DFT results

1. monoclinic HfO2 (space group P21/c), Nb on Hf's site next to interstitial H, net spin 0 μB at charge +2 and 1 μB at charge +1, in a metastable form at charge +1: HISS (remark: the pair isn't bound at some charges; the host also self-traps holes; such values missed their lab check) vertical emission energy if radiative (hole capture at charge +1) 2.94 eV, vertical photoionization energy (hole release from charge +2) 4.95 eV